First-principles data

1. orthorhombic As4 Ca3 In2 (Pnnm), under biaxial strain of -3% in the (010) plane: MACE-MPA-0 (machine-learned potential) energy relative to the unstrained structure 14.35 meV/atom, mean in-plane stress σ_∥ (positive = tensile) -3.011 GPa
2. monoclinic Ge2 Pd1 Pt3 Si2 (Pm), under biaxial strain of +2.4% in the (001) plane: MACE-MPA-0 (machine-learned potential) energy relative to the unstrained structure 10.14 meV/atom, mean in-plane stress σ_∥ (positive = tensile) 4.027 GPa
3. rhombohedral Ga1 In1 O6 Sc2 (R3), under biaxial strain of -2.25% in the (10-10) plane: DFT (PBE) energy relative to the unstrained structure 10.12 meV/atom, mean in-plane stress σ_∥ (positive = tensile) -6.043 GPa
4. monoclinic Bi1 Ga1 O3 (C2/m), +0.8% axial strain in the [001] direction: PBE+D4 energy relative to the unstrained structure 0.317 meV/atom, uniaxial normal stress (compression negative) 0.925 GPa
5. tetragonal In1 N3 Sc2 (I4/mmm), +1.5% axial strain in the [110] direction: DFT (PBEsol) energy relative to the unstrained structure 2.205 meV/atom, uniaxial normal stress (compression negative) 4.231 GPa
6. chalcopyrite CuGaSe2 (I-42d), under biaxial strain of +0.8% in the (001) plane: DFT (PBEsol) energy relative to the unstrained structure 0.681 meV/atom, mean in-plane stress σ_∥ (positive = tensile) 0.651 GPa
7. InGaSSe (P-6m2), -1% uniaxial strain along [0001]: DFT (LDA) energy relative to the unstrained structure 0.420 meV/atom, uniaxial normal stress (compression negative) -0.404 GPa
8. monoclinic Ba1 O6 Sr1 Ti2 (Cm), +1.6% (010) biaxial strain, out-of-plane dimension fixed: rigid-ion Morse (force field) (remark: doubtful) energy relative to the unstrained structure 7.633 meV/atom, mean in-plane stress σ_∥ (positive = tensile) 5.915 GPa
9. monoclinic C1 N1 Ta1 W1 (Pm), under biaxial strain of +1.5% in the (001) plane: SevenNet-0 (machine-learned potential) energy relative to the unstrained structure 7.702 meV/atom, mean in-plane stress σ_∥ (positive = tensile) 7.236 GPa
10. cubic O6 Pb1 Sr1 Ti2 (Fm-3m), -1.5% axial strain in the [111] direction: PET-OMAD-S (machine-learned potential) energy relative to the unstrained structure 2.175 meV/atom, uniaxial normal stress (compression negative) -3.958 GPa
11. K2NiAs2 (Cmcm), -2.4% biaxial strain in the (100) plane: PET-OMat-S+D3(BJ) (machine-learned potential) energy relative to the unstrained structure 6.008 meV/atom, mean in-plane stress σ_∥ (positive = tensile) -1.648 GPa
12. hexagonal Li2 Nb1 Ni3 O8 (P63mc), -4.5% (0001) biaxial strain, out-of-plane dimension fixed: SevenNet-l3i5 (machine-learned potential) energy relative to the unstrained structure 35.05 meV/atom, mean in-plane stress σ_∥ (positive = tensile) -13.30 GPa
13. Ruddlesden–Popper Sr3Ti2O7 (I4/mmm), under biaxial strain of +1% in the (001) plane: rigid-ion Morse (force field) energy relative to the unstrained structure 1.683 meV/atom, mean in-plane stress σ_∥ (positive = tensile) 2.018 GPa
14. trigonal Ga1 In3 S1 Se3 (P3m1), under biaxial strain of -1.5% in the (0001) plane: PBE+D3(BJ) energy relative to the unstrained structure 3.895 meV/atom, mean in-plane stress σ_∥ (positive = tensile) -1.399 GPa
15. triclinic Ge1 O8 Si2 Sn1 (P1), under biaxial strain of +1.5% in the (001) plane: DFT (PBE) energy relative to the unstrained structure 1.688 meV/atom, mean in-plane stress σ_∥ (positive = tensile) 1.375 GPa
16. PbBaZr2O6 (P4/mmm), +2% uniaxial strain along [100], other dimensions held: DFT (PBEsol) energy relative to the unstrained structure 5.024 meV/atom, uniaxial normal stress (compression negative) 5.771 GPa